We ran DFT-r2SCAN on Mg$_{2}$CdSe$_{3}$ (Cmc2$_{1}$, #36) and found that its bulk elastic modulus is 50 GPa. We ran DFT-r2SCAN on Na$_{2}$ZrS$_{3}$ (C2/m, #12) and found that its computed min. direct gap is 2.30 eV. We ran DFT-r2SCAN on Ba$_{4}$Nb$_{3}$O$_{12}$ (P6$_{3}$mc, #186) (remark: the magnetic order is undecided) and found that its largest site-resolved magnetic moment is 0.11 μB, its magnetisation μ$_{0M}$ is 0.04 T and its absolute DOS spin polarization at E$_{F}$ is 96 %. When Ba4CuGa3 (Pmm2) is calculated with r²SCAN+rVV10, the volume is 33 Å3/atom.